Calculated properties

r2SCAN + spin-orbit coupling gives orthorhombic CaMnOS in Cmc2_1 an orbital moments (spins along c, Mn) of 0.004 μB and an orbital moments (spins along [1 −0.05 0], Mn) of 0.002 μB.

r2SCAN+rVV10 with HSE06 band edges gives vanadium on the Bi site in tetragonal bismuthyl chloride in P4/nmm a classical barrier to nonradiative capture (electron capture at charge +1) of 0.16 eV.

r²SCAN predicts that VRhIrPt in Pmmm has a field gradient Vzz (Ir) of -5.62 ×10²¹ V/m², a field gradient's asymmetry (Ir) of 0.23, a quadrupole coupling size (Ir) of 111 MHz, a highest NQR line (Ir) of 55.9 MHz, a field gradient Vzz (Pt) of 3.95 ×10²¹ V/m² and a field gradient's asymmetry (Pt) of 0.71.

r²SCAN gives 197Au Mössbauer spectroscopy of hexagonal Y3Pd2Au3 in P-62m a quadrupole splitting (Au) of 3.23 mm/s, a field gradient Vzz (Au) of 30.2 ×10²¹ V/m² and a field gradient's asymmetry (Au) of 0.19.